Computed values

fluorine-passivated Si(100)-2×1 surface with one fluorine atom on each dimer atom, etch step (*Si)2(*SiF)SiF + HF(g) → (*Si)2SiF2 + *SiHF (HF breaking the Si-Si dimer bond; biaxially strained by +2%), supercell cross-section 1.23 nm² by HSE06-D3(BJ)//r2SCAN+rVV10 (remark: r2SCAN+rVV10 missed its lab check on barriers) => energy barrier from the adsorbed reactants to the transition state 1.47 eV, barrier height relative to the separated reactants 1.25 eV, Ea,rev 2.75 eV, overall Ea (max. rise from any state to a later state) 1.47 eV
a-SiO2 with a surface OH coverage of 4.1 per nm², tricarbonyl(trimethylenemethane)ruthenium adsorbed on a full inhibitor layer of butyl(dimethylamino)dimethylsilane (bound by SiMe2(nBu)(NMe2) + H* → SiC6H15* + C2H7N; 2.1 per nm²), less one molecule per cell,, simulation cell cross-section 1.45 nm² by transition-state theory on r2SCAN+rVV10 (remark: not checked against measurements; one patch of a glass that a learned potential made; the slab has a lower form; with estimated vibrations) => Arrhenius activation energy of molecular desorption at 250 °C 0.57 eV, log10 of the desorption prefactor of the molecularly adsorbed species in s⁻¹ at 250 °C 17.6, log10[k_des,mol (s⁻¹)] at 150 °C 10.8, log10[k_des,mol (s⁻¹)] at 250 °C 12.1, log10[k_des,mol (s⁻¹)] at 350 °C 13.0
bare Ru(0001), C atom (in C10H10ClHf; bonded to H, 2 C and Hf, and to Ru of the surface; one of 2 alike) of reacted HfCp2Cl2 (split into C10H10ClHf (on Ru) and Cl (on Ru)), coverage 0.99 per nm² by r2SCAN+rVV10 (remark: other products may be lower) => carbon–hydrogen bond length 1.13 Å, length of the shortest carbon–carbon bond 1.42 Å, longest C–C bond 1.43 Å, carbon–hafnium bond length 2.56 Å, bond length between adsorbate C and surface Ru 2.44 Å, Δz above the uppermost heavy atom of the adsorbate-free surface 2.4 Å
TaPtTe5 in Cmcm, lattice constants ordered as a < b < c by r²SCAN (remark: without dispersion, so weakly bound layers or chains may lie too far apart) => a 3.779 Å, cell length b 14.132 Å, c-axis length 15.547 Å
interface between Si4O5N2 and Si(001), Si dangling bond (backed by three Si, a centre of the Pb family) near the interface, 0.9 Å into the Si from interface 1, total charge 0, reaction: Si-H + HF → Si-F + H2 by HISS (remark: one path at one site in one model; not checked against measurements) => ΔETS relative to a lone neutral passivated DB and HF gas 2.21 eV, energy of the reaction end point, taking the isolated charge-neutral passivated site plus HF(g) as zero 0.09 eV, reaction energy for infinitely separated reactants and products -0.55 eV
amorphous InGaZnO_x (In/Ga/Zn molar ratio 10/1/1), O atom (bonded to 2 In and 2 Ga; to 1 In and 2 Ga without the defect; 3.89 Å from the defect) at interstitial H (charge -1; as a hydroxyl; nearest metals In at 2.6 Å, Ga at 2.6 Å, Ga at 2.8 Å, In at 2.8 Å and In at 3.1 Å) by LAK on r2SCAN geometries (remark: such values missed their lab check; a learned potential made the glass; it may ionize in a larger cell; metals trap two of the electrons, and in HSE06 such forms are almost never as stable as charge +1; includes a lasting rearrangement of the glass) => ¹⁷O quadrupolar coupling constant C_Q 2.93 MHz
180° ferroelectric domain wall parallel to (100) in the polar orthorhombic (Pca2_1) phase of HfO2, tetragonal motif preserved, 0.5 u.c. polar-layer shift, strains εaa = 0% and εbb = +1.5% transverse to the polarization by r2SCAN+rVV10 (remark: not checked against measurements) => calculated bandgap energy (of a single domain, on the supercell's k-mesh) 5.0 eV, calculated bandgap energy (with the walls, on the supercell's k-mesh) 4.9 eV, VBM shift relative to a single domain 0.00 eV, change in conduction band minimum from the single-domain value -0.10 eV
amorphous InGaZnO4 (cooled at 3 K/ps), O atom (bonded to 2 In, 1 Ga and 1 Zn; 1.67 Å from the defect) at interstitial H (charge -1; as a hydroxyl; nearest metals Zn at 2.4 Å, Ga at 2.5 Å, In at 2.6 Å, In at 2.7 Å and Zn at 3.0 Å) by HSE06 on r2SCAN geometries (remark: such values missed their lab check; a learned potential made the glass; it may ionize in a larger cell; metals trap two of the electrons, and in HSE06 such forms are almost never as stable as charge +1; includes a lasting rearrangement of the glass) => ¹⁷O quadrupolar coupling constant C_Q 2.47 MHz
[Ce(H2O)8]³⁺(aq) + C5H7O2⁻(aq) ⇌ [Ce(C5H7O2)(H2O)6]²⁺(aq) + 2 H2O, ligand, in any protonation state: acetylacetonate by PBE0-D3(BJ)/SMD//B3LYP-D4 with 12 explicit outer waters (remark: the same calculation in ωB97M-V/SMD missed its lab check; the method's mean absolute error on like measurements is 2.2 log units) => log10 of the stability constant at 25 °C 8.1
Gd,Ge-codoped polar orthorhombic (Pca2_1) HfO2 with Gd on 12.5% and Ge on 6.25% of the cation sites and compensating vacancies on 3.12% of the O sites, zero stress, one Hf26Gd4Ge2O62 special quasirandom structure (SQS) by r²SCAN => mean static k value at fixed strain 22.4, static dielectric constant for E ∥ a (long axis), clamped cell 20.0, εb at fixed strain (static) 23.7, εcc(0) at fixed strain, c being the polar axis 23.5
fluorinated wurtzite ZnO(0001), with 5.6 bridging F per nm², etch step *ZnF2 + *O + HF(g) + H2O(g) → *ZnF2-F + *O-H + H2O(g) (HF splitting its H-F bond over ZnF2 and O, with H2O as the proton's relay), 1.08 nm^2 surface supercell by r2SCAN+rVV10 (remark: other bonds change too; the polar slab has an unscreened field; the product isn't quite the equation's) => ZPVE correction to ΔE_rxn (separated products relative to separated reactants) 0.11 eV
aqueous cleavage of the Si-O bond of Si(OH)3-OAs(OH)2 (a cluster model of arsenic-doped oxide) by HF with H3O⁺, associative route in 1 M pre-associated etchant with 3 extra explicit solvent waters, an alternative to the lowest-lying route located by ωB97M-V/C-PCM//B3LYP-D4 (remark: this method missed its lab check) => activation free energy at 25 °C (largest rise from the reactants or any earlier minimum) 53.9 kJ/mol